DFT results

## bare CoSi2(111), ending in a Si-Co-Si trilayer, O atom (bonded to C, and to Si of the surface) of intact adsorbed Mo(CO)6, coverage 0.91 per nm²
r²SCAN ΔSCF on r²SCAN+rVV10 geometries results
remark: not checked against measurements; at best metastable, as a reacted form is lower
core-level O 1s binding-energy shift (relative to O bonded to C in gaseous hexacarbonylmolybdenum, after adding the adsorbate-free surface's work function): -2.49 eV
initial-state part of the O 1s shift (relative to O bonded to C in gaseous hexacarbonylmolybdenum, after adding the adsorbate-free surface's work function): 0.17 eV
final-state (screening) part of the O 1s shift (relative to O bonded to C in gaseous hexacarbonylmolybdenum, after adding the adsorbate-free surface's work function): -2.66 eV

## gaseous FeCpEt(CO), name: carbonyl(cyclopentadienyl)(ethyl)iron
PBE0-D3(BJ)//ωB97X-D3(BJ) results
remark: not checked against measurements; a ground state's spin is unsure
vertical ionization energy: 6.77 eV
adiabatic ionization energy: 6.62 eV

## bare Si(100), with buckled dimers (p(2×2)), reacted ZnMe2 (split into CH3Zn (on Si) and CH3 (on Si)), coverage 0.85 per nm²
r²SCAN on r²SCAN+rVV10 geometries results
remark: other products may be lower
shift of the vacuum level by the adsorbate (relative to the adsorbate-free surface): -0.39 eV

## gas-phase reaction Al(CH3CH(CH2)CH3)2Cl → Al(CH3CH(CH2)CH3)(CH3CHCH2)Cl + CH3
r²SCAN-D4//PBE0-D3(BJ) results
remark: not checked against measurements
reaction enthalpy at 298 K: 284.7 kJ/mol

## H atom in an interstitial site at the Σ9 (221) symmetric tilt grain boundary with tilt axis [11̄0] in CsCl-type NiAl, most stable interstitial segregation site, A = 0.74 nm² per solute atom
r²SCAN results
remark: not checked against measurements
segregation energy from an interstitial site in bulk NiAl (negative if bound): -0.57 eV

## amorphous ternary oxide containing indium and zinc in a mole ratio of 2 to 1, O atom (bonded to 3 In and 1 Zn; 2.00 Å from the defect) at an O vacancy (charge +2; the missing O was bonded to 3 In and 1 Zn; nearest metals In at 2.1 Å, In at 2.2 Å, Zn at 2.3 Å, In at 2.7 Å and Zn at 3.2 Å)
r²SCAN results
remark: such values missed their lab check; a learned potential made the glass; includes a lasting rearrangement of the glass
quadrupole coupling C_Q of ¹⁷O: -1.56 MHz
field-gradient asymmetry η: 0.40

## Ir(001)/P4mm-BaTiO₃(001)/Ir(001) junction in short circuit, 16 cation planes thick, ending in TiO2 below and BaO above, fcc Ir strained to fit the film, abrupt single-domain model
PBEsol on r²SCAN+rVV10 geometries results
remark: not checked against measurements; carriers spilled into the film in r2SCAN+rVV10, so barriers and fields reflect a pinned band edge, not the interface
difference between the polarities in the two interfaces' mean electron barrier (polarized up minus down): 0.71 eV

## Al(CH₃)F* dissociation into AlF* and CH₃* on Mo(110)
optB88-vdW//rev-vdW-DF2 results
remark: this method puts whole depositions too far uphill
reaction energy (each species adsorbed separately): -0.51 eV

## carborundum (SiC) (space group F4̄3m), slip by 1/6[112̄] on the (111) plane, glide set, n-type, free carriers 2×10²⁰ /cm³
LDA on r²SCAN geometries results
remark: not checked against measurements
unstable stacking fault energy (relaxed only along the normal): 3017 mJ/m²
fault energy after the whole slip (relaxed only along the normal): 10.5 mJ/m²

## InGaZnO₄ (amorphous, low density, 5.53 g/cm³), Ga atom (neighbours O at 1.83, 1.83, 1.85 and 1.88 Å; nearest metal Zn at 3.06 Å; 3.59 Å from the defect) at interstitial H (charge 0; as H on metal; nearest metals Zn at 1.7 Å, Zn at 1.8 Å, Ga at 3.1 Å, Zn at 3.4 Å and Ga at 3.6 Å)
r²SCAN results
remark: a learned potential made the glass; the structure isn't a minimum in HSE06; this method's Ga and In couplings were 30 to 70% too small in two measured radicals; the isotropic part lacks core polarization; this form is never the stable one in HSE06
isotropic ⁶⁹Ga hyperfine coupling: -49.4 MHz
principal ⁶⁹Ga hyperfine value (smallest in size): -48.6 MHz
principal ⁶⁹Ga hyperfine value (middle in size): -49.1 MHz
principal ⁶⁹Ga hyperfine value (largest in size): -50.4 MHz

## CH₂CNC* dissociation into CH₂C* and CN* on Ir(111)
rev-vdW-DF2 results
remark: not checked against measurements
reaction energy (each species adsorbed separately): -0.40 eV

## gaseous NiCl2(thf), name: dichloro(tetrahydrofuran)nickel
ωB97M-V//ωB97X-D3(BJ) results
remark: the singlet is spin-contaminated, so the true gap is probably about twice this
electronic energy of the singlet relative to the triplet: 0.61 eV

## SiO₂(101) surface (α-cristobalite) bearing 4.9 OH/nm² as single silanols, reaction O-SiMe3* + H2O → O-H* + SiMe3(OH) (inhibitor's displacement; following O-H* + SiMe3(NMe2) → O-SiMe3* + HNMe2; the grafted Si is bonded to one O of the surface), A = 1.63 nm² per surface cell
transition-state theory on RPBE//r²SCAN+rVV10 results
remark: not checked against measurements
log10 of the rate constant of crossing the barrier in s⁻¹ (from the adsorbed state, 300 °C): -4.0
log10 of the rate constant of crossing the barrier in s⁻¹ (from the adsorbed state, 400 °C): -1.6

## Cl occupying Ni sites at the coincidence-lattice interface of NiAl(110) against Si-terminated SiC(111) of the 3C polytype, Ni replaced by a solute atom 0.5 Å from the interface, coverage one solute per 1.16 nm², 10 and 14 surface cells matched, relative rotation 10.9°, SiC strained 1.4% and -0.6%
r²SCAN results
remark: not checked against measurements; an idealized interface, with no sites tried inside the SiC
segregation energy from a substitutional site in bulk NiAl (negative if bound): -2.31 eV

## substitutional Cu on one Sc site 4.8 Å below the Sc-terminated ScSi(010) surface, axes c < a < b, Cu relaxes off the site
rev-vdW-DF2 results
remark: run without spin, though it may be magnetic
height of Cu above the clean surface's top atoms: -4.43 Å
displacement of Cu from the lattice site: 0.82 Å
distance from Cu to the nearest Si: 2.42 Å
distance from Cu to the nearest Sc: 2.94 Å
Bader charge of Cu: -0.23 e
largest displacement of a host atom: 0.11 Å

## ZrO2 (space group P42/nmc), Be on Zr's site, with the pure elements as reservoirs
HSE results
remark: a hybrid suits this metal reservoir poorly; not checked against measurements
formation energy with Fermi level in mid gap: 5.89 eV
most stable charge with Fermi level in mid gap: -2 e
formation energy with Fermi level at valence band top (charge -2): 11.63 eV

## H-transfer step from adsorbed CH₂CHCO to the Rh(111) surface, CH₂CHCO* → CH₂CCO* + H*
RPBE//rev-vdW-DF2 results
activation barrier from the adsorbed reactant: 0.73 eV

## Si(CH₃)(OH)₂–OH + HF (aqueous Si–O cleavage, low-k organosilicate cluster model), associative attack at 1 molar etchant, with 3 more water molecules included explicitly
LC-ωPBE-D3(BJ)/SMD//B3LYP-D4 results
remark: this method missed its lab check
Gibbs energy of the reactant complex relative to the separated reactants (25 °C): 18.5 kJ/mol
Gibbs energy of the first transition state relative to the separated reactants (Si-F forms and H transfer, 25 °C): 78.4 kJ/mol
Gibbs energy of the first intermediate relative to the separated reactants (adduct, 25 °C): 70.8 kJ/mol
Gibbs energy of the second intermediate relative to the separated reactants (adduct, 25 °C): 36.6 kJ/mol
Gibbs energy of the third intermediate relative to the separated reactants (adduct, 25 °C): 35.5 kJ/mol
Gibbs energy of the product complex relative to the separated reactants (25 °C): -0.1 kJ/mol

## gas-phase reaction Al(C2H5)2(dmap) → AlH(C2H5)(dmap) + C2H4, dmap: 1-dimethylamino-2-propoxide
CCSD(T)//PBE0-D3(BJ) results
remark: the same calculation in ωB97M-V missed its lab check
reaction enthalpy at 298 K: 113.9 kJ/mol

## H-transfer step from adsorbed CHCHC(O)CHCCHC to the Ru(0001) surface, CHCHC(O)CHCCHC* → CCHC(O)CHCCHC* + H*
r²SCAN+rVV10//rev-vdW-DF2 results
remark: not checked against measurements
reaction energy (each species adsorbed separately): -0.40 eV

## reaction 15 CoSi2(s) + Co(EtCp)2(g) → 16 CoSi(s) + 14 SiC(s) + 9 H2(g)
RPBE//rev-vdW-DF2 results
remark: this method missed its lab check, putting depositions too far uphill
electronic reaction energy: -2.45 eV
reaction free energy with each gas at 1 bar (200 °C): -7.74 eV
reaction free energy with each gas at 1 bar (300 °C): -8.45 eV
reaction free energy with each gas at 1 bar (400 °C): -9.15 eV

## monoclinic hafnium dioxide, Mg-H pair (Mg_Hf–Hᵢ), charge -1, atom: O with 1 H at 0.99 Å, 2 Hf at 2.13 to 2.23 Å and 1 Mg at 2.25 Å, 1.0 Å from the defect
r²SCAN results
Bader charge of O (ground state): -1.38 e
change in the Bader charge of O (from the perfect crystal): -0.09 e

## appearance of F⁺ from gaseous SnF₄(AsH₃) under electron impact (co-products: SnF₃(AsH₃) + 2 e⁻)
r²SCAN-D4//ωB97X-D3(BJ) results
remark: not checked against measurements
thermochemical threshold energy at 0 K: 22.10 eV

## clean Ru(0001) vs. SiOCH modelled as methylated a-SiO₂ with 2.8 Si-CH₃/nm² and 1.4 OH/nm², initial uptake of tricarbonyl(1,3-cyclohexadiene)ruthenium after the inhibitor aniline (100 Pa; a layer with a one-molecule gap in each cell wherever it stays), under 10 Pa of precursor
transition-state theory on optB88-vdW//r²SCAN+rVV10 (no better than guessing on published processes) results
remark: r2SCAN+rVV10 missed its lab check on sticking probabilities; first steps on ideal surfaces, not a film's selectivity; one patch of a glass that a learned potential made; the limits are for a further step that takes 1 s or no time; the slab may have a lower form; this approach missed its lab check on selectivity; uptake on Ru(0001) may be too high; uptake on SiOCH is rough
lower limit of log10 of the uptake rate on Ru(0001) over that on SiOCH (150 °C): 11.7
lower limit of log10 of the uptake rate on Ru(0001) over that on SiOCH (250 °C): 10.7
lower limit of log10 of the uptake rate on Ru(0001) over that on SiOCH (350 °C): 10.0
upper limit of log10 of the uptake rate on Ru(0001) over that on SiOCH (150 °C): 13.3
upper limit of log10 of the uptake rate on Ru(0001) over that on SiOCH (250 °C): 12.6
upper limit of log10 of the uptake rate on Ru(0001) over that on SiOCH (350 °C): 11.4

## polar orthorhombic Hf₀.₅Zr₀.₅O₂ (space group Pca2₁), biaxially strained (-1%) (011) film, one Hf₁₆Zr₁₆O₆₄ special quasi-random supercell, monodomain state, direction 1 the long axis and direction 3 the polar axis, with P measured from fluorite
r²SCAN+rVV10 results
remark: not checked against measurements
piezoelectric constant e33: -1.51 C/m²
piezoelectric constant e31: -1.26 C/m²
piezoelectric constant e32: -1.54 C/m²
piezoelectric constant e15: -0.14 C/m²
piezoelectric constant e24: 0.75 C/m²

## CuAu-type NaBi, cell and coordinates from the r²SCAN meta-GGA
r²SCAN + Boltzmann transport with a constant relaxation time results
remark: this method missed its lab check on Hall coefficients for a constant mean free path; without dispersion, so weakly bound layers or chains may lie too far apart; the lattice has imaginary phonons at 295 K in one or more functionals; a component's sign depends on the scattering that is assumed; so anisotropic that a polycrystal's value can lie far from the mean
ordinary weak-field Hall coefficient at 295 K (negative if electron-like) (field along a): 1.11 ×10⁻¹⁰ m³/C
ordinary weak-field Hall coefficient at 295 K (negative if electron-like) (field along c): -0.159 ×10⁻¹⁰ m³/C
ordinary weak-field Hall coefficient at 295 K (negative if electron-like) (averaged over directions): 0.690 ×10⁻¹⁰ m³/C

## W(110) with one top-layer W atom replaced by Hf
BEEF-vdW on rescaled rev-vdW-DF2 geometries results
remark: the same calculation in rev-vdW-DF2 missed its lab check on pure metals
substitution energy (Hf taken from solid Hf, W returned to solid W): -1.07 eV
segregation energy (from the like site 4.4 Å deep, negative if this site is favored): -0.82 eV

## antipolar orthorhombic (Pbca) ZrO₂ doped with 3.12 cat.% Mg, charge-compensated by oxygen vacancies on 1.56% of the O sites, ε_xx = ε_yy = +2% referred to the polar phase's (111) plane, this phase's own lowest-energy orientation, one SQS realization, Zr₃₁MgO₆₃
r²SCAN+rVV10 results
remark: not checked against measurements
shortest edge of the pseudocubic cell: 5.087 Å
middle edge of the pseudocubic cell: 5.128 Å
longest edge of the pseudocubic cell: 5.307 Å

## gas-phase reaction CF3CHCHC(CF3)O → CF3CHCHCO + CF3
PBE0-D3(BJ) results
remark: not checked against measurements
reaction enthalpy at 298 K: 301.3 kJ/mol
reaction entropy at 298 K and 1 bar: 199 J/(mol K)

## interstitial fluorine at the coincidence boundary between RuAl(110) and the Si-terminated (111) surface of 3C-SiC, one solute atom per 1.64 nm², with SiC strained 0.8% and -1.3% to fit a 13:20 surface-cell match at 16.1° rotation
r²SCAN results
remark: not checked against measurements; an idealized interface, with no sites tried inside the SiC; the host has moments that may be an artifact; includes a transfer of charge that parted faces wouldn't have
free-surface segregation energy from an interstitial site in bulk RuAl (negative if bound) (solute on the SiC fracture surface): -6.51 eV

## Ga₂O₃ with an amorphous structure, Ga atom (bonded to 4 O; 2.75 Å from the defect) at an O vacancy holding two H (charge +2; as one H on metal and a hydroxyl; the missing O was bonded to 3 Ga; nearest metals Ga at 1.8 Å, Ga at 1.8 Å, Ga at 2.6 Å, Ga at 3.1 Å and Ga at 3.5 Å)
r²SCAN results
remark: such values missed their lab check; a learned potential made the glass
quadrupole coupling C_Q of ⁷¹Ga: -32.4 MHz
field-gradient asymmetry η: 0.74

## aluminum (110) surface, bare before adsorption, with 13.3 × 10¹⁴ S atoms/cm² adsorbed, reaction S(g) → S(surface), surface area of 0.90 nm² per cell
rev-vdW-DF2//r²SCAN+rVV10 results
remark: r2SCAN+rVV10 missed its lab check; a rebuilt layer, which a real surface needn't reach
mean reaction energy (from zero up to this coverage): -5.06 eV